First-principles data

[HSE06 hybrid DFT] Ru2PtAl3 (P4/mmm), (101) surface, 5.7 Å film (remark: doubtful): average DOS within approximately ±0.2 eV of the Fermi level = 0.335 states/eV per atom
[r2SCAN+SOC] ScHfAu4 (C2/m), (010) surface, 5.3 Å film: average DOS within approximately ±0.2 eV of the Fermi level = 0.686 states/eV per atom
[vdW-DF-C09] Sn2Sr5 (C2/c), (001) face, film thickness 12.6 Å: average DOS within approximately ±0.2 eV of the Fermi level = 0.699 states/eV per atom
[WC] MoTi2Mg (P4/mmm), (110) face, film thickness 6.8 Å: average DOS within approximately ±0.2 eV of the Fermi level = 1.338 states/eV per atom
[HSE06 hybrid DFT] BaCuSn (C2/m), (110) surface, 8.3 Å film: average DOS within approximately ±0.2 eV of the Fermi level = 0.320 states/eV per atom
[r2SCAN meta-GGA] GaGe2Sb (I-42d): average DOS within approximately ±0.2 eV of the Fermi level = 0.010 states/eV per atom
[HSE06 hybrid DFT] Ru2CoCuAl4, (110) film, about 8 Å thick, with Ni for the outermost Al: average DOS within approximately ±0.2 eV of the Fermi level = 0.270 states/eV per atom, electron spin polarization in an energy window around E_F = -20.87 %, highest spin magnetic moment among all atomic sites = 1.931 Bohr magnetons
[HSE06 hybrid DFT] AlGa2Ni (Cmcm): average DOS within approximately ±0.2 eV of the Fermi level = 0.200 states/eV per atom
[DFT (PBEsol)] TaGa2Al (I4/mmm), (100) surface, 3.8 Å film (remark: doubtful): average DOS within approximately ±0.2 eV of the Fermi level = 0.973 states/eV per atom
[r2SCAN+D3(BJ)] Ta2HfSe6 (C2/m), nanosheet, N = 2 layers: average DOS within approximately ±0.2 eV of the Fermi level = 0.490 states/eV per atom
[r2SCAN meta-GGA] PdIr4Nb5 (P4/mmm), (110) face, film thickness 6.0 Å: average DOS within approximately ±0.2 eV of the Fermi level = 0.880 states/eV per atom
[HSE06 hybrid DFT] MnCr2, (0001)-cut slab, thickness ≈ 12 Å, indexed as {111} in the underlying cubic cell: average DOS within approximately ±0.2 eV of the Fermi level = 0.543 states/eV per atom
[DFT (PBEsol)] SnSr2Sb2 (P4/mbm), (100) face, film thickness 16.4 Å (remark: doubtful): average DOS within approximately ±0.2 eV of the Fermi level = 0.309 states/eV per atom
[r2SCAN meta-GGA] Ga3PtLa (I4mm), (100) face, film thickness 6.5 Å: average DOS within approximately ±0.2 eV of the Fermi level = 0.627 states/eV per atom
[DFT-LDA] TiHf2Te6 (R-3), nanosheet, N = 2 layers (remark: doubtful: the k-mesh, or the interpolation on it, may be too coarse): average DOS within approximately ±0.2 eV of the Fermi level = 0.415 states/eV per atom
[HLE17] AuPt2, (0001)-cut slab, thickness ≈ 14 Å, indexed as {111} in the underlying cubic cell: average DOS within approximately ±0.2 eV of the Fermi level = 0.880 states/eV per atom
[optPBE-vdW] ZnHgSeTe (Pmn21): average DOS within approximately ±0.2 eV of the Fermi level = 0.021 states/eV per atom
[r2SCAN+rVV10] Ni3Sn2 (R-3m), (10-11) surface, 8.8 Å film: average DOS within approximately ±0.2 eV of the Fermi level = 0.700 states/eV per atom
[BEEF-vdW] RhZrSc4 (C2/m), (110) face, film thickness 12.6 Å: average DOS within approximately ±0.2 eV of the Fermi level = 1.182 states/eV per atom
[DFT (PBEsol)] Zn2Fe (Cmcm), (001) face, film thickness 12.6 Å: average DOS within approximately ±0.2 eV of the Fermi level = 0.568 states/eV per atom, electron spin polarization in an energy window around E_F = -40.88 %, highest spin magnetic moment among all atomic sites = 2.481 Bohr magnetons
[TM] IrB3 (P63/mmc): average DOS within approximately ±0.2 eV of the Fermi level = 0.402 states/eV per atom
[vdW-DF-cx] Pd2Au8Ag, (110) film, about 8 Å thick (on the ordered crystal's own axes), with Hg for the outermost Au (remark: doubtful): average DOS within approximately ±0.2 eV of the Fermi level = 0.308 states/eV per atom
[r2SCAN+D3(BJ)] MoTaS2Se2 (Pmc21), nanosheet, N = 4 layers: average DOS within approximately ±0.2 eV of the Fermi level = 0.462 states/eV per atom
[DFT-LDA] CuHfGe2 (P4/nmm), (101) face, film thickness 6.9 Å: average DOS within approximately ±0.2 eV of the Fermi level = 0.642 states/eV per atom
[DFT (PBEsol)] TcBa3O6 (C2/m), (010) face, film thickness 12.0 Å: average DOS within approximately ±0.2 eV of the Fermi level = 0.771 states/eV per atom
[HSE06 hybrid DFT] AlAg4Sc5 (P4/mmm), (110) face, film thickness 7.2 Å: average DOS within approximately ±0.2 eV of the Fermi level = 0.746 states/eV per atom
[GAM] ZnCu5Au4 (C2/m): average DOS within approximately ±0.2 eV of the Fermi level = 0.270 states/eV per atom
[HSE06 hybrid DFT] MgAg3Ga3, (10-11) film, about 13 Å thick (on the ordered crystal's own axes), with Li for the outermost Ag: average DOS within approximately ±0.2 eV of the Fermi level = 0.242 states/eV per atom
[DFT (PBEsol)] SnTi2N (P63/mmc), (11-20) face, film thickness 4.7 Å: average DOS within approximately ±0.2 eV of the Fermi level = 0.813 states/eV per atom
[DFT-LDA] Y2NiZn (P4/mmm), (110) surface, 4.8 Å film: average DOS within approximately ±0.2 eV of the Fermi level = 0.957 states/eV per atom
[DFT (PBEsol)] Al2ZnAu2 (Pmmn): average DOS within approximately ±0.2 eV of the Fermi level = 0.233 states/eV per atom
[HSEsol] CuNiPdLa2 (P21/m), (010) face, film thickness 6.2 Å: average DOS within approximately ±0.2 eV of the Fermi level = 0.483 states/eV per atom